Simulation summary

r2SCAN predicts that TiTaPt2 (P4/mmm) has a ⟨q_Bader⟩(Ti) of 1.40 e, a ⟨q_Bader⟩(Ta) of 1.18 e and a ⟨q_Bader⟩(Pt) of -1.29 e.
r2SCAN gives monoclinic Ca3 O12 Sn4 Sr1 (Pm) a shear modulus of 87.5 GPa, a Young's modulus of 223 GPa, a Poisson's ratio ν of 0.27, a crystal density of 5.76 g cm⁻³, a B of 165 GPa and a universal elastic anisotropy index of 0.04.